DFT results

compound, system, functional, remark, result
the aqueous cleavage of the Sn-O bond of Sn(OH)3-OSn(OH)3 (a cluster model of SnO2) by F⁻, "3 further explicit waters, etchant at 1 mol/L, a second alternative to the lowest path found, a path on which the metal first binds the new group", LC-ωPBE-D3(BJ)/SMD//B3LYP-D4, "this method missed its lab check; the metal has fewer neighbors than in many solids, so may react far more easily than its film; the metal may hold too few waters; ωB97M-V's barriers on metals are below measured ones; forms with a further bridge, which can be much lower, were left out", Gibbs energy barrier at 25 °C (largest rise from the reactants or any minimum reached first) 50.6 kJ/mol
reaction in which H2O2 in water oxidizes the gallium–phosphorus bond of the GaP model cluster Ga(OH)2(H2O)-PH2, "pathway other than the lowest located, oxidation via two or more elementary steps, 3 additional waters treated explicitly, 1 molar etchant", ωB97M-V/C-PCM//B3LYP-D4, "this method missed its lab check; probably too high, as this functional overestimates saddles with a long O-O bond; the metal has fewer neighbors than in many solids, so may react far more easily than its film; the metal may hold too few waters; ωB97M-V's barriers on metals are below measured ones", Gibbs energy barrier at 25 °C (largest rise from the reactants or any minimum reached first) 126.1 kJ/mol
"reaction of HF2⁻ with the cyclic SiF2O(SiH2O)2 cluster in water (strained SiO2 model, breaking the Si–O bond of SiF2-O)", "3 extra explicit H2O, [etchant] = 1 M, associative alternative to the lowest pathway found", LC-ωPBE-D3(BJ)/SMD//B3LYP-D4, this method missed its lab check, Gibbs energy barrier at 25 °C (largest rise from the reactants or any minimum reached first) 25.8 kJ/mol
the aqueous cleavage of the Al-N bond of Al(OH)2(H2O)-NHAl(OH)2(H2O) (a cluster model of AlN) by acid hydrolysis with H3O⁺, "3 further explicit waters, etchant at 1 mol/L, hydrolysis", ωB97M-V/C-PCM//B3LYP-D4, "this method missed its lab check; the metal has fewer neighbors than in many solids, so may react far more easily than its film; the metal may hold too few waters; ωB97M-V's barriers on metals are below measured ones; forms with a further bridge, which can be much lower, were left out", "Gibbs energy barrier at 25 °C (largest rise from the reactants or any minimum reached first) 52.5 kJ/mol; log10 of the Eyring rate per bond in s⁻¹ (25 °C, 1 mol/L of etchant) 3.6"
aqueous cleavage of the Si-O bond of Si(OH)2-O in the ring Si(OH)2O(SiH2O)3 (a cluster model of SiO2) by F⁻, "associative pathway, 3 additional explicit waters, etchant concentration 1 mol/L", ωB97M-V/C-PCM//B3LYP-D4, this method missed its lab check, "Gibbs energy barrier at 25 °C (largest rise from the reactants or any minimum reached first) 52.7 kJ/mol; log10 of the Eyring rate per bond in s⁻¹ (25 °C, 1 mol/L of etchant) 3.6"
aqueous etch step in which H2O cleaves the Si-Si bond of Si(GeH3)(SiH3)(OH)-SiH3 (cluster model of SiGe), "microsolvated by 3 additional waters, in pure water, direct adduct-free channel", ωB97M-V/C-PCM//B3LYP-D4, this method missed its lab check, "Gibbs energy barrier at 25 °C (largest rise from the reactants or any minimum reached first) 120.9 kJ/mol; log10 of the Eyring rate per bond in s⁻¹ (25 °C, in pure water) -8.4"
"aqueous cleavage of the Sn-O bond of Sn(OH)3-OZn(OH)(H2O)2 (a cluster model of an oxide of In, Ga, Zn or Sn, such as IGZO or ITO) by HCl", "extra explicit H2O: 3, etchant: 1 mol/L, preassociated, pathway: metal binds incoming ligand first", ωB97M-V/C-PCM//B3LYP-D4, "this method missed its lab check; the metal has fewer neighbors than in many solids, so may react far more easily than its film; the metal may hold too few waters; ωB97M-V's barriers on metals are below measured ones; forms with a further bridge, which can be much lower, were left out", "Gibbs energy barrier at 25 °C (largest rise from the reactants or any minimum reached first) 64.4 kJ/mol; log10 of the Eyring rate per bond in s⁻¹ (25 °C, 1 mol/L of preassociated etchant) 1.5"
Si–C bond cleavage in the SiC or SiCO cluster model Si(OH)F2-CH2SiH3 by HF in aqueous solution, "associative pathway, 3 additional explicit waters, etchant concentration 1 mol/L", DLPNO-CCSD(T)/CBS//B3LYP-D4 plus ωB97M-V/SMD solvation, this method missed its lab check, "Gibbs energy barrier at 25 °C (largest rise from the reactants or any minimum reached first) 156.4 kJ/mol; log10 of the Eyring rate per bond in s⁻¹ (25 °C, 1 mol/L of etchant) -14.6"
Si–N bond cleavage in Si(CH3)(OH)2-NHSiH3 (a cluster model of SiCN) by OH⁻ in aqueous solution, "3 extra explicit H2O, [etchant] = 1 M, associative alternative to the lowest pathway found", r²SCAN-D4/SMD//B3LYP-D4, this method missed its lab check; ωB97M-V's Si-N barriers are far below those from measured etch rates, Gibbs energy barrier at 25 °C (largest rise from the reactants or any minimum reached first) 59.4 kJ/mol
the aqueous cleavage of the Ge-O bond of Ge(OH)3-OH by F⁻, "3 further explicit waters, etchant at 1 mol/L, associative path", r²SCAN-D4/SMD//B3LYP-D4, this method missed its lab check, "Gibbs energy barrier at 25 °C (largest rise from the reactants or any minimum reached first) 52.1 kJ/mol; log10 of the Eyring rate per bond in s⁻¹ (25 °C, 1 mol/L of etchant) 3.7"
"aqueous reaction Si(NHSiH3)2F-NHSiH3 + HF + HCl (Si–N cleavage, silicon nitride cluster model)", "reactants plus 3 explicit H2O, preformed etchant complex conc. 1 M, associative mechanism", LC-ωPBE-D3(BJ)/SMD//B3LYP-D4, this method missed its lab check; ωB97M-V's Si-N barriers are far below those from measured etch rates, "Gibbs energy barrier at 25 °C (largest rise from the reactants or any minimum reached first) 49.6 kJ/mol; log10 of the Eyring rate per bond in s⁻¹ (25 °C, 1 mol/L of preassociated etchant) 4.1"
B–O bond cleavage in B(OH)2-OB(OH)2 (a cluster model of B2O3) by OH⁻ in aqueous solution, "associative pathway, 3 additional explicit waters, etchant concentration 1 mol/L", ωB97M-V/SMD//B3LYP-D4, this method missed its lab check, "Gibbs energy barrier at 25 °C (largest rise from the reactants or any minimum reached first) 43.5 kJ/mol; log10 of the Eyring rate per bond in s⁻¹ (25 °C, 1 mol/L of etchant) 5.2"